First-principles data

a slab model of the tetragonal ZrO$_2$ (110) surface (P42/nmc, free-standing, 6 cation layers) (Miller indices referred to a 3.6 × 3.6 × 5.2 Å cell, under +3% biaxial strain, clean surfaces, symmetry-constrained) was studied in one-shot HSE06 on r²SCAN+rVV10 orbitals and geometries (remark: not checked against measurements), where its energy of the equally strained crystal that it was cut from relative to the bulk monoclinic (P21/c) phase without strain equals 172.8 meV per cation.